Task: estimate the r2SCAN result for Pt impurity at the Sigma 3 (112) symmetric tilt boundary about [1-10] in bcc Mo (A = 0.73 nm² per solute) (remark: not checked against measurements).
Answer: free-surface segregation energy, ΔE_seg^FS, relative to substitutional solute in bulk Mo, for the lowest-energy site on either fracture surface (negative = segregation favored) -1.32 eV

Q: What does r2SCAN give for the S impurity at the Mo(110)/bcc-Ta(110) coincidence-site-lattice interface (Γ = 1/0.63 atoms/nm², 9:8 interface supercell, twisted by 19.5°, Ta lattice strained 1.1% and 1.1%) (remark: not checked against measurements; an idealized interface, with no sites tried inside the Ta; an atom of the conductor has entered the other material)?
A: The surface segregation energy of the solute at the Ta fracture surface relative to a substitutional site in bulk Mo (negative = favorable) is -6.28 eV.

Task: estimate the r2SCAN result for Mg solute at the CSL-matched Mo(110)‖Ru(0001) interface (Γ = 1/1.05 atoms/nm², 15:16 interface supercell, twisted by 24.7°, Ru lattice strained 3% and 0.9%) (remark: not checked against measurements; an idealized interface, with no sites tried inside the Ru).
Answer: surface segregation energy of the solute at the Ru fracture surface relative to a substitutional site in bulk Mo (negative = favorable) -1.58 eV

Task: estimate the r2SCAN result for F at the coincidence interface of Mo(110) with N-terminated WC-type TaN(0001) (one solute atom per 1.05 nm², matched at 15:14 surface cells, rotated by 0.4°, TaN strained by 1.4% and -0.7%) (remark: not checked against measurements; an idealized interface, with no sites tried inside the TaN; the fracture surfaces are metastable; the host has moments that may be an artifact).
Answer: free-surface segregation energy in molybdenum, solute on the Mo fracture surface, referenced to a bulk substitutional site (negative if bound) -5.88 eV

Q: What does r2SCAN give for Ru at the Mo(110)/α-quartz SiO2(0001) coincidence interface with O-terminated SiO2 (Γ = 1/1.19 atoms/nm², 17:6 interface supercell, twisted by 4.7°, SiO2 lattice strained -0.9% and -4.3%) (remark: not checked against measurements; an idealized interface, with no sites tried inside the SiO2; the partner has distorted; the conductor would break within itself first; the fracture surfaces are metastable; the bare oxygen-rich face may have a lower form)?
A: The free-surface segregation energy in molybdenum, solute on the Mo fracture surface, referenced to a bulk substitutional site (negative if bound) is -2.12 eV.

Q: What does r2SCAN give for interfacial Cl in the Mo(110)/N-TiN(111) coincidence interface (N-terminated TiN) (Γ = 1/0.98 atoms/nm², 14:13 interface supercell, twisted by 0.8°, TiN lattice strained 0.2% and -2.7%) (remark: not checked against measurements; an idealized interface, with no sites tried inside the TiN; the fracture surfaces are metastable)?
A: The free-surface segregation energy in molybdenum, solute on the Mo fracture surface, referenced to a bulk substitutional site (negative if bound) is -6.79 eV.

Q: What does r2SCAN give for Ta at the coincidence-site interface formed by Mo(110) and 3C-SiC(111) with Si termination (Γ = 1/0.84 atoms/nm², 6:5 interface supercell, twisted by 19.5°, SiC lattice strained 2.3% and 0.2%) (remark: not checked against measurements; an idealized interface, with no sites tried inside the SiC; includes a transfer of charge that parted faces wouldn't have)?
A: The E_seg^FS, solute from a bulk substitutional site in Mo to the SiC fracture surface (negative = binding) is 2.77 eV.

Task: estimate the r2SCAN result for F at the Mo(110)/β-Si3N4(0001) coincidence interface (Γ = 1/1.05 atoms/nm², 15:2 interface supercell, twisted by 19.5°, Si3N4 lattice strained 3.6% and 1.5%) (remark: not checked against measurements; an idealized interface, with no sites tried inside the Si3N4; a lower, rearranged form isn't counted; the fracture surfaces are metastable; includes a transfer of charge that parted faces wouldn't have).
Answer: E_seg^FS, solute from a bulk substitutional site in Mo to the Si3N4 fracture surface (negative = binding) -6.53 eV